DFT (r2SCAN) predicts that a crystalline Hf$_3$AlC$_4$ electrode on a-HfO$_2$, with 2 O/nm² at the interface (remark: a learned potential made the glass; this method failed its lab check) has an eWF of 3.460 eV. r²SCAN+rVV10 predicts that an I4$_1$/amd Sn(100)/R-3m CdCN$_2$(01-12) stack has a smallest cross-interface atomic separation of 2.75 Å and an interfacial dipole of -0.01 eV. DFT (r2SCAN) gives a NiZn contact on Si(111) an energy per unit interface area of 0.09 J m⁻². r²SCAN+rVV10 predicts that a Pnnm CuSe$_2$(010)/Fddd Sc$_2$S$_3$(001) stack (remark: this method failed a lab check: work of separation) has an interface separation energy of 0.94 J m⁻². a dielectric-dependent hybrid with spin–orbit coupling predicts that a β-Al$_{0.25}$In$_{0.25}$Ga$_{1.5}$O$_3$/β-(Al$_x$Ga$_{1-x}$)$_2$O$_3$ (x = 0.25) heterostructure on a (001) β-Ga$_2$O$_3$ substrate has a conduction band offset (second layer relative to the first layer) of 0.346 eV, a theoretical bandgap of the first layer of 5.036 eV and a theoretical bandgap of the second layer of 5.391 eV. DFT (r2SCAN) gives an Al contact on β-Ga$_2$O$_3$(001) an energy per unit interface area of -2.60 J m⁻². r²SCAN with HSE06 band edges predicts that LaCo5 on 3C-SiC(001) (remark: this method failed its lab check) has a Schottky barrier height for electrons of 0.28 eV and a Schottky barrier height for holes of 1.95 eV. r²SCAN+rVV10 with HSE06 band edges predicts that a film of R-3m GeSb$_2$Te$_4$(0001) on P6$_3$/mmc BN(0001) has a valence band offset (film relative to the substrate) of 2.12 eV.